Calculations on gaseous SbCl2(NEt2) (name: dichloro(diethylamido)antimony) with ωB97M-V//ωB97X-D3(BJ) yield a Sb 5p share of the extra electron's orbital in the relaxed anion of 75 %, a Cl 3p share of the extra electron's orbital in the relaxed anion of 11 %, a N 2p share of the extra electron's orbital in the relaxed anion of 9 % and a root-mean-square radius of the extra electron's orbital in the relaxed anion of 2.0 Å.